Within PET-OMAD-S (machine-learned potential), AlW4Mo5 (space group P4/mmm, tetragonal) (remark: without LO-TO splitting) is found to have a highest optical phonon frequency at Γ of 322 cm^-1.

Within MACE-MPA-0 (machine-learned potential), BaBiS3 (space group Pm-3m, cubic) (remark: without LO-TO splitting) is found to have a highest optical phonon frequency at Γ of 227 cm^-1.

La2In2Ge2O (space group I4/mmm, tetragonal) was studied in SevenNet-0 (machine-learned potential) (remark: without LO-TO splitting), where its highest optical phonon frequency at Γ equals 324 cm^-1.

Within MACE-MPA-0 (machine-learned potential), Co3Pt2Fe3 (space group R-3m) (remark: without LO-TO splitting) is found to have a highest optical phonon frequency at Γ of 227 cm^-1.

WTiS4 (space group P-6m2, hexagonal) was studied in GFN1-xTB (tight binding) (remark: doubtful: it relaxed to a cell whose proportions differ from the given one's by over 8%; without LO-TO splitting), where its highest optical phonon frequency at Γ equals 436 cm^-1.

CoNi7B4 (space group Amm2) was studied in SevenNet-0 (machine-learned potential) (remark: without LO-TO splitting), where its highest optical phonon frequency at Γ equals 523 cm^-1.

Within MACE-MPA-0 (machine-learned potential), Sr2Y2CuAgO8 (space group Amm2, orthorhombic) (remark: without LO-TO splitting) is found to have a highest optical phonon frequency at Γ of 660 cm^-1.

Within SevenNet-0 (machine-learned potential), AuNdO2 (space group R-3m, rhombohedral) (remark: without LO-TO splitting) is found to have a highest optical phonon frequency at Γ of 412 cm^-1.

Within HSE06, RhCo2Ir2Al5 (space group P4/mmm, tetragonal) (remark: doubtful; without LO-TO splitting) is found to have a highest optical phonon frequency at Γ of 438 cm^-1.

Within GAM, B6PAs3Sb2 (space group P3m1, trigonal) (remark: without LO-TO splitting) is found to have a highest optical phonon frequency at Γ of 776 cm^-1.

SrZrTi2O7 (space group C2, monoclinic) was studied in MACE-MPA-0+D3(BJ) (machine-learned potential) (remark: without LO-TO splitting), where its highest optical phonon frequency at Γ equals 808 cm^-1.

Li3CdIr4Rh4Al4 (space group P-43m, cubic) was studied in SevenNet-0 (machine-learned potential) (remark: without LO-TO splitting), where its highest optical phonon frequency at Γ equals 400 cm^-1.

Within SevenNet-l3i5 (machine-learned potential), NbAu6Ag (space group C2/m) (remark: without LO-TO splitting) is found to have a highest optical phonon frequency at Γ of 144 cm^-1.

ErV2 (space group P6/mmm, hexagonal) was studied in MACE-MPA-0 (machine-learned potential) (remark: doubtful: it relaxed to a cell whose proportions differ from the given one's by over 8%; without LO-TO splitting), where its highest optical phonon frequency at Γ equals 116 cm^-1.

CuH4WNTe4 (space group I-4, tetragonal) was studied in rev-vdW-DF2 (remark: without LO-TO splitting), where its highest optical phonon frequency at Γ equals 3179 cm^-1.

Within EAM (force field), Co5Pt2 (space group C2/m, monoclinic) (remark: without LO-TO splitting) is found to have a highest optical phonon frequency at Γ of 261 cm^-1.